InGaZnO4 quenched into the amorphous state at 270 K ps⁻¹, O atom (bonded to 2 In and 1 Zn at 1.86 to 2.08 Å), non-defective cell, melt-quench realization 2 / r2SCAN meta-GGA (remark: such values missed their lab check; a learned potential made the glass) / ¹⁷O quadrupole coupling constant (C_Q) 4.66 MHz / electric-field-gradient (EFG) asymmetry η 0.21